Simulation summary

aluminum nitride AlN, Ge<sub>Al</sub>-B<sub>Al</sub> pair, charge 0, spin 1/2, about C1 symmetry, nucleus: N with 3 Al at 1.85 to 1.89 Å and 1 Ge at 2.03 Å, 2.03 Å from the atom with the most spin
functional: PBEsol on HSE06 geometries
remark: this charge is never the stable one
isotropic ¹⁴N hyperfine coupling a: 76.9 MHz
axial ¹⁴N hyperfine coupling b (A∥ = a + 2b): 6.89 MHz
quadrupole coupling eQVzz/h of ¹⁴N: 1.49 MHz
net spin on the atom (in its Voronoi cell): 0.163 electrons